Calculated properties

At the r²SCAN level, neutral antisite cobalt on the carbon sublattice in La2CoCuC [P4/mmm, No. 123] (simulation box of 30 atoms) shows an electronic density of states near the Fermi level (within about 0.4 eV) of 0.620 states/eV per atom. At the MS0 level, a chlorine-on-tellurium substitution (site 2 of 2) in ScTe [P63/mmc, No. 194] (sublattice concentration 1/16) shows an electronic density of states near the Fermi level (within about 0.4 eV) of 0.632 states/eV per atom. According to SG4, Al substituting for Pt in Y2PtAg [P4/mmm] (1 in 8) has an electronic density of states near the Fermi level (within about 0.4 eV) of 0.678 states/eV per atom. According to MS-B86bl, a neutral Ru vacancy in Mo3Ru2Ni [P-6m2] (54-atom cell) has an electronic density of states near the Fermi level (within about 0.4 eV) of 0.907 states/eV per atom. According to TM, a neutral titanium vacancy in MgTi2C [P63/mmc, No. 194] (simulation box of 32 atoms) has an electronic density of states near the Fermi level (within about 0.4 eV) of 0.768 states/eV per atom. At the GGA-PBEsol level, Hf12NiPd11Ga12 [P3] shows an electronic density of states near the Fermi level (within about 0.4 eV) of 0.432 states/eV per atom. At the r²SCAN level, an iron-on-cobalt substitution in ZrNbCoSi2 [I-4m2, No. 119] (sublattice concentration 1/5) shows an electronic density of states near the Fermi level (within about 0.4 eV) of 0.579 states/eV per atom, a spin polarization around the Fermi energy of -1.12 %, a total spin moment per cell of 11.16 μ_B and a maximum site-projected spin moment of 2.590 μ_B. According to r²SCAN, a neutral platinum vacancy (next to 2 Ag and 10 Pt) in Pt7Ag [Fm-3m, No. 225] (simulation box of 32 atoms) has an electronic density of states near the Fermi level (within about 0.4 eV) of 1.129 states/eV per atom. According to HSE, NbFeB4 [P6/mmm, No. 191] has an electronic density of states near the Fermi level (within about 0.4 eV) of 0.232 states/eV per atom. At the HSE level, a germanium-on-phosphorus substitution (site 2 of 6) in WMo3P6As2 [Cm, No. 8] (sublattice concentration 1/18) shows an electronic density of states near the Fermi level (within about 0.4 eV) of 0.156 states/eV per atom. According to GAM, a germanium-on-aluminum substitution in Y2Pt3Al [P63/mmc, No. 194] (Ge doping level: 16.7%) has an electronic density of states near the Fermi level (within about 0.4 eV) of 0.531 states/eV per atom. According to HSE, a sulfur-on-oxygen substitution (next to 1 Mn) in Sr4RuMnO8 [Cmmm, No. 65] (sublattice concentration 1/16) (remark: not the ground state) has an electronic density of states near the Fermi level (within about 0.4 eV) of 0.062 states/eV per atom, a total spin moment per cell of 13.36 μ_B and a maximum site-projected spin moment of 3.304 μ_B. According to r²SCAN, Pt2Ni3Cu2Al7 [Amm2, No. 38] has an electronic density of states near the Fermi level (within about 0.4 eV) of 0.255 states/eV per atom. At the HSE level, a neutral beryllium vacancy (10-fold site) in Be12W [I4/mmm, No. 139] (simulation box of 52 atoms) shows an electronic density of states near the Fermi level (within about 0.4 eV) of 0.112 states/eV per atom. At the v2-sregTM level, an antimony-on-molybdenum substitution (site 2 of 2) in TaMo2ReSe8 [Pmm2, No. 25] (sublattice concentration 1/4) shows an electronic density of states near the Fermi level (within about 0.4 eV) of 0.363 states/eV per atom, a spin polarization around the Fermi energy of -0.83 %, a total spin moment per cell of 0.146 μ_B and a maximum site-projected spin moment of 0.065 μ_B. According to r²SCAN, a thallium-on-aluminum substitution in YAg8Al4 [C2/m, No. 12] (sublattice concentration 1/8) has an electronic density of states near the Fermi level (within about 0.4 eV) of 0.319 states/eV per atom. At the HSE level, Pt3Au [C2/m, No. 12] shows an electronic density of states near the Fermi level (within about 0.4 eV) of 0.802 states/eV per atom. According to r²SCAN, a silver-on-palladium substitution in LaPd2F8 [C2/m, No. 12] (sublattice concentration 1/6) (remark: doubtful: a missing or small moment may come from starting with too little spin, or none) has an electronic density of states near the Fermi level (within about 0.4 eV) of 0.259 states/eV per atom. According to HSE, NbPt8 [I4/mmm, No. 139] has an electronic density of states near the Fermi level (within about 0.4 eV) of 0.656 states/eV per atom. According to r²SCAN, Zr3Ti3Ge2P [P-62m, No. 189] has an electronic density of states near the Fermi level (within about 0.4 eV) of 0.429 states/eV per atom. According to SG4, In2Ga6N7Sb [Pm, No. 6] has an electronic density of states near the Fermi level (within about 0.4 eV) of 0.101 states/eV per atom. According to AM05, a platinum-on-gold substitution in A15 Ta3Au [Pm-3n, No. 223] (sublattice concentration 1/8) has an electronic density of states near the Fermi level (within about 0.4 eV) of 1.095 states/eV per atom. According to BEEF-vdW, a niobium-on-titanium substitution in TiTaGe [P31m, No. 157] (sublattice concentration 1/9) has an electronic density of states near the Fermi level (within about 0.4 eV) of 0.839 states/eV per atom. According to GAM, TaNb7 [I4/mmm] has an electronic density of states near the Fermi level (within about 0.4 eV) of 1.442 states/eV per atom.